DFT (PBE) run on Hf3WO8 (#65), ε_biax = -1% in the (001) plane finished: lattice constant a = 6.754 Å, lattice constant b = 6.836 Å, lattice constant c = 6.399 Å, density = 9.524 g/cm³, mean distance to the nearest neighbour = 2.049 Å, shortest distance from Hf to its first shell of neighbours = 2.064 Å
DFT (PBE) run on YZrS2 (R-3m), at 9 GPa finished: lattice constant a = 3.717 Å, lattice constant c = 18.13 Å, density = 5.609 g/cm³, mean distance to the nearest neighbour = 2.607 Å, shortest distance from Y to its first shell of neighbours = 2.662 Å, longest distance from Y to its first shell of neighbours = 2.662 Å